Simulation summary

optB88-vdW run on NiInGe [F-43m] finished: lowest zone-center optical phonon frequency (negative if imaginary) = 139.1 cm-1
PBEsol run on ScSnTe [P4/nmm], (001)-plane biaxial strain: +0.5% finished: lowest zone-center optical phonon frequency (negative if imaginary) = 42.64 cm-1
PBEsol run on Ga3VO7 [R3m] finished: lowest zone-center optical phonon frequency (negative if imaginary) = 34.41 cm-1, ε∞ (isotropic average) = 4.210, n_avg (long-wavelength limit, mean over directions) = 2.052, birefringence Δn (ne − no) = 0.002
MACE-MPA-0 (machine-learned potential) run on Ba2AlBiO6 [Fm-3m] finished: lowest zone-center optical phonon frequency (negative if imaginary) = 94.53 cm-1
r2SCAN run on Ba2AuSb [Fm-3m] finished: lowest zone-center optical phonon frequency (negative if imaginary) = 40.16 cm-1, isotropic average of the lattice thermal conductivity tensor at 300 K = 0.603 W m⁻¹ K⁻¹, average lattice thermal conductivity of the isotopically pure crystal at 300 K = 0.603 W m⁻¹ K⁻¹
vdW-DF-cx run on As2SSe2 [R-3m], -3% biaxial strain in the (0001) plane finished: lowest zone-center optical phonon frequency (negative if imaginary) = 65.35 cm-1
r2SCAN run on Heusler MnNi2Sb [Fm-3m] finished: lowest zone-center optical phonon frequency (negative if imaginary) = 116.0 cm-1
r²SCAN+D3(BJ) run on InCl2Br [C2/m], +1.5% shear deformation between [010] and [001] finished: lowest zone-center optical phonon frequency (negative if imaginary) = 56.57 cm-1
r2SCAN run on LiLa2O3H [Immm] finished: lowest zone-center optical phonon frequency (negative if imaginary) = 94.47 cm-1
PBEsol run on ordered AlP0.5As0.5 [P-4m2] finished: lowest zone-center optical phonon frequency (negative if imaginary) = 113.9 cm-1, ε∞ (isotropic average) = 8.943, n_avg (long-wavelength limit, mean over directions) = 2.990
r2SCAN run on ordered In0.25Al0.75P [R3m] finished: lowest zone-center optical phonon frequency (negative if imaginary) = 60.85 cm-1, isotropic average of the lattice thermal conductivity tensor at 300 K = 38.00 W m⁻¹ K⁻¹, κL perpendicular to c at 300 K = 49.03 W m⁻¹ K⁻¹, average lattice thermal conductivity of the isotopically pure crystal at 300 K = 38.09 W m⁻¹ K⁻¹
r2SCAN run on YScIn2N4 [I4/mmm], external pressure of 4 GPa finished: lowest zone-center optical phonon frequency (negative if imaginary) = 119.5 cm-1
SevenNet-l3i5 (machine-learned potential) run on Ta4NiCo [I422] finished: lowest zone-center optical phonon frequency (negative if imaginary) = 76.46 cm-1
N12 run on SiN2 [Pa-3], ε_[111] = -1%, uniaxial finished: lowest zone-center optical phonon frequency (negative if imaginary) = 414.9 cm-1, ε∞ (isotropic average) = 5.383, n_avg (long-wavelength limit, mean over directions) = 2.320, birefringence Δn (ne − no) = -0.015
PBEsol run on Sr2OTe [P4/nmm] finished: lowest zone-center optical phonon frequency (negative if imaginary) = 47.72 cm-1, ε∞ (isotropic average) = 5.404, n_avg (long-wavelength limit, mean over directions) = 2.325, birefringence Δn (ne − no) = -0.109
r²SCAN+D3(BJ) run on Hf2TiO6 [P-3m1] finished: lowest zone-center optical phonon frequency (negative if imaginary) = -222.5 cm-1